Simulation summary

transition-state theory on HSE06-D3(BJ)//r2SCAN+rVV10 gives the etch step (*Si)3Si(CH3) + HF(g) + HF(g) → (*Si)2SiF(CH3) + *SiH + HF(g) (HF breaking the Si-Si back bond, with a second HF as the proton's relay) on Si(111), with one CH3 on each top Si atom (1.15 nm² cell) (remark: r2SCAN+rVV10 missed its lab check on barriers) a common logarithm of the rate coefficient in s⁻¹ for crossing the barrier from the adsorbed state at 25 °C of -24.5, a common logarithm of the rate coefficient in s⁻¹ for crossing the barrier from the adsorbed state at 250 °C of -10.0 and a common logarithm of the rate coefficient in s⁻¹ for crossing the barrier from the adsorbed state at 600 °C of -2.3.

transition-state theory on HSE06-D3(BJ)//r2SCAN+rVV10 gives the reaction O-SiH2(NEt2)* + NH2 → O-SiH(NEt2)* + NH3 (hydrogen abstraction by a radical; following O-H* + SiH2(NEt2)2 → O-SiH2(NEt2)* + HNEt2; the grafted Si is bonded to one O of the surface) on α-cristobalite SiO2(101) with 4.9 single silanols per nm² (1.63 nm² cell) (remark: not checked against measurements; depends by tenths of an eV on whether the radical is hydrogen-bonded; depends on whether the radical takes a hydrogen bond) a common logarithm of the rate coefficient in s⁻¹ for reaction from the adsorbed state at T = 400 °C of 11.4.

transition-state theory on ωB97M-V//r2SCAN+rVV10 gives the reaction Si3H8(g) → Si2H5* + SiH3* (dissociative adsorption; Si2H5 goes to the Ge atom and SiH3 to the Si atom) at the two atoms of one dimer (bare Si and bare Ge) on otherwise H-passivated Si(001)-2×1 surface (2.36 nm² simulation cell) (remark: r2SCAN+rVV10 missed its lab check on barriers) a log10 of the rate coefficient in s⁻¹ for crossing the barrier out of the adsorbed state at 800 °C of 10.6 and a log10 of the rate coefficient in s⁻¹ for crossing the barrier out of the adsorbed state at 1000 °C of 10.9.

transition-state theory on rev-vdW-DF2//r2SCAN+rVV10 predicts that the reaction O-H* + HfCp(NMe2)3 → O-Hf(NMe2)3* + CpH (first ligand exchange) on hydroxylated monoclinic HfO₂(1̄11) surface with terminal and bridging OH densities of 2.3 and 2.3 nm⁻², respectively (1.31 nm² simulation cell) (remark: r2SCAN+rVV10 missed its lab check on barriers; a higher saddle may lie on the way; a lower path may exist) has a log10 of the rate coefficient in s⁻¹ for crossing the barrier out of the adsorbed state at 100 °C of 5.8, a log10 of the rate coefficient in s⁻¹ for crossing the barrier out of the adsorbed state at 200 °C of 7.3, a log10 of the rate coefficient in s⁻¹ for crossing the barrier out of the adsorbed state at 300 °C of 8.3 and a log10 of the rate coefficient in s⁻¹ for crossing the barrier out of the adsorbed state at 400 °C of 8.9.

transition-state theory on r2SCAN+rVV10 predicts that the reaction H* + H* → H2(g) (recombinative desorption) at neighbouring atoms of two dimers in one row (Si-H and C-H) on otherwise clean Si(001)-2×1 (2.36 nm² cell) (remark: this method missed its lab check on barriers; a state with two lone dangling bonds may have a lower, spin-polarized form) has a decadic logarithm of the kinetic constant for passing over the barrier, k in s⁻¹, at 400 °C of -6.9, a decadic logarithm of the kinetic constant for passing over the barrier, k in s⁻¹, at 600 °C of -2.2, a decadic logarithm of the kinetic constant for passing over the barrier, k in s⁻¹, at 800 °C of 0.8 and a decadic logarithm of the kinetic constant for passing over the barrier, k in s⁻¹, at 1000 °C of 2.8.